BaLaPd₂P₂(112̄0) surface [P3̄m1, trigonal], 6.3 Å thin film | DFT-r2SCAN | density of states within about 0.2 eV of the Fermi level 0.667 states/eV per atom
NbCu₂, (110) film, roughly 10 Å in thickness, a {100} face of the cubic parent, outermost copper substituted with ruthenium | DFT-PBEsol | density of states within about 0.2 eV of the Fermi level 0.843 states/eV per atom
LaTaGe, (100) film, approximately 8 Å thick, indexed in the ordered unit cell, with Ce on the outermost La sites | DFT-r2SCAN | density of states within about 0.2 eV of the Fermi level 1.685 states/eV per atom | spin polarisation near the Fermi level 72.69 % | largest spin moment on one atom 0.837 μB
D019 TiCo₃ [P6₃/mmc, hexagonal] | DFT-r2SCAN (remark: doubtful) | density of states within about 0.2 eV of the Fermi level 1.067 states/eV per atom | spin polarisation near the Fermi level -78.60 % | largest spin moment on one atom 1.419 μB
BaIr2Sn2 [Fddd], (010) surface, 11.5 Å film | DFT-HSE06 | density of states within about 0.2 eV of the Fermi level 0.368 states/eV per atom
CuSbS₂ [C2/c, monoclinic] | DFT (LDA) | density of states within about 0.2 eV of the Fermi level 0.245 states/eV per atom
Co₂AuCuSn₄(112̄0) surface [P3̄m1, trigonal], 10.1 Å thin film | DFT-r2SCAN | density of states within about 0.2 eV of the Fermi level 0.656 states/eV per atom
TaWS₄ [Pmmn, orthorhombic], sheet, layer count 2 | r2SCAN+D3(BJ) | density of states within about 0.2 eV of the Fermi level 0.358 states/eV per atom
Ta₃W₂Mo(010) surface [Cmmm, orthorhombic], 20.3 Å thin film | DFT-r2SCAN | density of states within about 0.2 eV of the Fermi level 0.760 states/eV per atom
V₂FePt₃ [Cmmm, orthorhombic] | DFT-r2SCAN (remark: not the ground state) | density of states within about 0.2 eV of the Fermi level 0.852 states/eV per atom | spin polarisation near the Fermi level 23.72 % | largest spin moment on one atom 3.115 μB
HfPdAgAl [F-43m] | DFT-HSE06 | density of states within about 0.2 eV of the Fermi level 0.294 states/eV per atom | mean Fermi velocity 6.438 10⁵ m/s
Ag3In2Sn2 [C2/m], (001) surface, 9.6 Å film | DFT-PBEsol (remark: doubtful) | density of states within about 0.2 eV of the Fermi level 0.382 states/eV per atom
CrAl₄, (101) film, thickness ≈ 12 Å, indexed as {215} in the underlying tetragonal cell, Ga substituted for the outermost Al | DFT-r2SCAN | density of states within about 0.2 eV of the Fermi level 0.462 states/eV per atom | spin polarisation near the Fermi level -21.90 % | largest spin moment on one atom 3.406 μB
delta-Al₃Ni₂(112̄0) surface, 8.0 Å thin film | DFT-r2SCAN (remark: doubtful) | density of states within about 0.2 eV of the Fermi level 0.438 states/eV per atom
RuPt [P6̄m2, hexagonal] | DFT-PBEsol | density of states within about 0.2 eV of the Fermi level 1.349 states/eV per atom | mean Fermi velocity 3.672 10⁵ m/s
CrGe₂(001) surface [Pnma, orthorhombic], 12.3 Å thin film | DFT (LDA) | density of states within about 0.2 eV of the Fermi level 0.524 states/eV per atom | spin polarisation near the Fermi level -4.88 % | largest spin moment on one atom 3.227 μB
ScTiSnN(112̄0) surface [P6₃mc, hexagonal], 7.9 Å thin film | DFT (LDA) | density of states within about 0.2 eV of the Fermi level 0.588 states/eV per atom
Zn₂Al₇(101̄0) surface [P3̄1m, trigonal], 8.5 Å thin film | DFT-HSE06 | density of states within about 0.2 eV of the Fermi level 0.274 states/eV per atom
CaLa₂Ni₂ [Cmmm, orthorhombic] | HISS | density of states within about 0.2 eV of the Fermi level 0.691 states/eV per atom
CaY₄Pt₅, (101) film, roughly 10 Å in thickness, a {510} face of the cubic parent, outermost platinum substituted with palladium | DFT-r2SCAN | density of states within about 0.2 eV of the Fermi level 0.557 states/eV per atom
Sc₂TaNbGe₂(001) surface [P4̄m2, tetragonal], 22.1 Å thin film | HSEsol | density of states within about 0.2 eV of the Fermi level 0.693 states/eV per atom
Sc₂Au₂Zn₃, (100) film, approximately 9 Å thick, indexed in the ordered unit cell, with Pt on the outermost Au sites | optPBE-vdW | density of states within about 0.2 eV of the Fermi level 0.614 states/eV per atom
RuRh4 [R-3m], (10-11) surface, 6.9 Å film | DFT-HSE06 | density of states within about 0.2 eV of the Fermi level 0.886 states/eV per atom
La₂Rh₂Au(100) surface [P4/mbm, tetragonal], 3.7 Å thin film | DFT-HSE06 | density of states within about 0.2 eV of the Fermi level 0.527 states/eV per atom